Simulation summary

clean NiSi(010) surface (indexed in Pnma with b as the shortest axis), surface Si atom (bonded to 4 Ni and Si, and to C of the adsorbate; 0.1 Å above the adsorbate-free surface's top heavy atom) beside intact adsorbed CF2, θ = 0.89 nm⁻² | r2SCAN+rVV10 (remark: the thin slab distorts; the surface is metastable, as it has a lower form; at best metastable, as a reacted form is lower; a bond of the surface opens) | shortest Si–Ni bond length: 2.30 angstrom | max. Si-Ni bond distance: 2.41 angstrom | d_Si-Si: 2.49 angstrom | d(Si–C_ads): 2.00 angstrom